DFT results

Pd3Au2Ga2 (C2/m) / HSE12s / theoretical band gap: 0.0 eV
La2Pt5Si2 (P4/mmm) / r2SCAN / volume: 19 Å³/atom